Simulation summary

Task: estimate the DFT (r2SCAN) result for tetragonal ordered AgSbTe0.5Se1.5 in I4/mmm (remark: doubtful: the cell and its end members may not have kept one structure).
Answer: mixing energy relative to AgSbTe2 and AgSbSe2 in the P4/mmm structure 1.141 meV atom⁻¹